Calculated properties

When O diffusion in Ru (bulk) is calculated with DFT-r2SCAN (remark: this method missed its lab check), the energy of the substitutional O above the most stable state of O there is 0.29 eV and the energy of the interstitial O above the most stable state of O there is 0.00 eV.

We ran DFT-r2SCAN on O diffusion along the Σ5 (001) twist grain boundary in bcc Mo (remark: this method missed its lab check) and found that its energy of the substitutional O above the most stable state of O there is 1.12 eV and its energy of the interstitial O above the most stable state of O there is 0.00 eV.